A Hg-on-Al substitution in AlN (aluminium nitride) (charge 0, spin 1/2, about C3v symmetry, nucleus: Al with 4 N at 1.89 to 1.90 Å, 2.78 Å from the atom with the most spin) was studied in PBEsol on HSE06 geometries, where its ²⁷Al quadrupolar coupling constant equals 1.62 MHz and its spin-up minus spin-down electron count in the atom's Voronoi cell equals 0.000 electrons.
A La-on-Al substitution neighboring an O monovacancy in corundum (aluminum(III) oxide) (charge -1, spin 1/2, about C1 symmetry, nucleus: Al with 5 O at 1.87 to 2.06 Å, 2.96 Å from the atom with the most spin) was studied in r2SCAN on HSE06 geometries, where its ²⁷Al quadrupolar coupling constant equals -9.30 MHz and its spin-up minus spin-down electron count in the atom's Voronoi cell equals 0.003 electrons.